First-principles data

SCAN predicts that Hg3SeTe2 in P3m1 (remark: doubtful: it includes the strain energy of another functional's geometry) has an E_f of -0.15 eV/atom. PET-MAD-S 1.6 (machine-learned potential) gives ordered Sn0.75Si0.25Se2 in C2/m an E_f of -0.21 eV/atom. PBEsol gives LuAuGe in P63mc an E_f of -0.81 eV/atom. MACE-MPA-0 (machine-learned potential) predicts that Ni3In3Sn2 in Pmm2 has an E_f of 0.04 eV/atom. LDA predicts that Sc2AlGa3N6 in P2/m has an E_f of -1.18 eV/atom. PBE predicts that La2FeNiGa4 in Amm2 has an E_f of -0.53 eV/atom. PBE predicts that ErMn2C2 in C2/c has an E_f of -0.07 eV/atom. PBE predicts that KBiZr2O6 in Pmm2 has an E_f of -2.62 eV/atom. Experiment gives V2O5 (Pmmn) a formation enthalpy of -373 kcal/mol (298 K). LDA gives V2O5 in Pmm2 an E_f of -2.57 eV/atom. PBE predicts that Ru3Co2Ni in P-3m1 has an E_f of 0.29 eV/atom. PW91 predicts that TiVMoC2 in R3m (remark: doubtful: it includes the strain energy of another functional's geometry) has an E_f of -0.56 eV/atom. revTPSS predicts that AlTaO4 in P2/c (remark: doubtful: it includes the strain energy of another functional's geometry) has an E_f of -2.91 eV/atom.